Computed values

According to r²SCAN, a Fe dopant on a Zn site in zinc telluride (ZnTe) (P6₄22) (1/12 substitution) has a calculated largest Eg near the Fermi energy of 0.497 eV and a calculated electronic gap between occupied and empty levels of 0.497 eV. In the lab, undoped ZnTe (phase not stated) shows a band gap of 2.25 eV (direct, mainly room-temperature values).

According to HSE, Ge substituting for N (next to 3 Ca, 2 Hf and 1 Zr) in Ca3HfZr2N6 (C2/m) (1 in 18) has a calculated largest Eg near the Fermi energy of 0.680 eV and a calculated electronic gap between occupied and empty levels of 0.000 eV.

According to GGA-PBEsol, a Co dopant on a Nb site in niobium(V) oxide (Nb₂O₅) (C2/m) (with 12.5% cobalt) (remark: doubtful) has a calculated largest Eg near the Fermi energy of 0.988 eV. When undoped Nb2O5 (phase not stated) is measured, the band gap is 3.4 eV (approximate).

According to HSE, Mg₂MnO₃ (magnesium manganese oxide) (C2/m) has a calculated largest Eg near the Fermi energy of 4.019 eV, a calculated electronic gap between occupied and empty levels of 4.019 eV and a largest local spin magnetic moment μ_spin of 4.413 μB.

At the PBE0 level, an Au dopant on a Si site (6-fold site) in benitoite-type BaSi₄O₉ (1/8 substitution) (remark: doubtful) shows a calculated largest Eg near the Fermi energy of 3.025 eV.

At the r²SCAN+D3(BJ) level, a neutral Se vacancy defect (next to 1 Hf and 2 Sn) in HfSnPtSe₆ (hafnium tin platinum selenide) (Cm) (27-site supercell) shows a calculated largest Eg near the Fermi energy of 0.643 eV and a calculated electronic gap between occupied and empty levels of 0.643 eV.

According to TASK, Al3AsSb2 (P63mc) has a calculated largest Eg near the Fermi energy of 1.584 eV and a calculated electronic gap between occupied and empty levels of 1.584 eV.

According to HSE, a neutral O vacancy defect (site 3 of 3) in UCd₂O₅ (uranium cadmium oxide) (C2/c) (32-site supercell) has a calculated largest Eg near the Fermi energy of 2.350 eV and a calculated electronic gap between occupied and empty levels of 2.350 eV.

According to WC, neutral Cu at an interstitial site in NaSnGaF₆ (sodium tin gallium fluoride) (P312) (27-site supercell) (remark: doubtful) has a calculated largest Eg near the Fermi energy of 1.963 eV.

According to HSE, a Se dopant on an O site (3-fold site) in ZnMn₂SnO₆ (zinc manganese tin oxide) (R3) (1/24 substitution) has a calculated largest Eg near the Fermi energy of 0.568 eV, a calculated electronic gap between occupied and empty levels of 0.000 eV, a net spin magnetic moment per cell of 32 μB and a largest local spin magnetic moment μ_spin of 4.114 μB.

According to SCAN+rVV10, a neutral Ni vacancy defect in HfNiGe (hafnium nickel germanide) (F-43m) (24-site supercell) has a calculated largest Eg near the Fermi energy of 0.210 eV and a calculated electronic gap between occupied and empty levels of 0.210 eV.

At the HSE level, a Cu dopant on a Mn site (8-fold site) in La₃Mn₂Sb₃O₁₄ (R-3m) (1/4 substitution) shows a calculated largest Eg near the Fermi energy of 1.414 eV, a calculated electronic gap between occupied and empty levels of 0.369 eV, a net spin magnetic moment per cell of 16 μB and a largest local spin magnetic moment μ_spin of 4.587 μB.

According to AM05, a neutral Zn vacancy defect (site 1 of 4) in Mg₄Zn₄S₅Se₃ (P3m1) (48-site supercell) (remark: doubtful: the moment doesn't fit the electron count, so bands are partly filled on this k-mesh) has a calculated largest Eg near the Fermi energy of 1.544 eV and a calculated electronic gap between occupied and empty levels of 0.000 eV.

According to HSE, a Ti dopant on a vanadium site in NiVO₄ (nickel vanadium oxide) (Imma) (1/6 substitution) (remark: doubtful) has a calculated largest Eg near the Fermi energy of 1.027 eV, a calculated electronic gap between occupied and empty levels of 0.000 eV, a net spin magnetic moment per cell of 3 μB and a largest local spin magnetic moment μ_spin of 0.915 μB.

According to HSE, Rh substituting for W in tetragonal WO3 (P4/ncc) (12.5% Rh) has a calculated largest Eg near the Fermi energy of 0.514 eV, a calculated electronic gap between occupied and empty levels of 0.514 eV, a net spin magnetic moment per cell of 2.998 μB and a largest local spin magnetic moment μ_spin of 1.207 μB. Experimentally, undoped WO3 (phase not stated) has a band gap of 2.8 eV (indirect, approximate).

According to HSE, a Gd dopant on a Ba site in scheelite-type barium tungstate (1/4 substitution) has a calculated largest Eg near the Fermi energy of 4.272 eV, a calculated electronic gap between occupied and empty levels of 0.408 eV, a net spin magnetic moment per cell of 6 μB and a largest local spin magnetic moment μ_spin of 6.835 μB.

According to mBJ, Ge7Si3 (I-4m2) has a calculated largest Eg near the Fermi energy of 1.028 eV and a calculated electronic gap between occupied and empty levels of 1.028 eV.

According to PBE0-1/3, O substituting for F (1-fold site) in PdF4 (Fdd2) (12.5% O) has a calculated largest Eg near the Fermi energy of 3.879 eV, a calculated electronic gap between occupied and empty levels of 3.879 eV, a net spin magnetic moment per cell of 1 μB and a largest local spin magnetic moment μ_spin of 0.867 μB.

At the HSE level, a Sr dopant on a Ba site (10-fold site) in BaHBr₂ (P2/m) (1/8 substitution) shows a calculated largest Eg near the Fermi energy of 5.796 eV and a calculated electronic gap between occupied and empty levels of 5.796 eV.

At the DD-r²SCANH level, Ga substituting for Pb in PbZnSe2 (P63mc) (1 in 8) shows a calculated largest Eg near the Fermi energy of 0.922 eV, a calculated electronic gap between occupied and empty levels of 0.922 eV, a net spin magnetic moment per cell of 1 μB and a largest local spin magnetic moment μ_spin of 0.294 μB.

At the vdW-DF3-opt2 level, a neutral Te self-interstitial in Cd₆ZnSe₃Te₄ (P1) (28-site supercell) shows a calculated largest Eg near the Fermi energy of 0.245 eV and a calculated electronic gap between occupied and empty levels of 0.245 eV.

According to HSE, a neutral O self-interstitial in MgZn₅O₆ (magnesium zinc oxide) (P-4m2) (48-site supercell) has a calculated largest Eg near the Fermi energy of 2.832 eV and a calculated electronic gap between occupied and empty levels of 2.832 eV.

According to HSE12, As substituting for Be in BeO (P42/mnm) (1 in 16) has a calculated largest Eg near the Fermi energy of 2.667 eV, a calculated electronic gap between occupied and empty levels of 2.667 eV, a net spin magnetic moment per cell of 1 μB and a largest local spin magnetic moment μ_spin of 0.432 μB. In the lab, undoped BeO (P63mc) shows a band gap of 10.6 eV.

According to r²SCAN, a neutral Mg vacancy (4-fold site) in CaMg2AsSb (P3m1) (45-atom cell) has a calculated largest Eg near the Fermi energy of 1.292 eV and a calculated electronic gap between occupied and empty levels of 0.000 eV.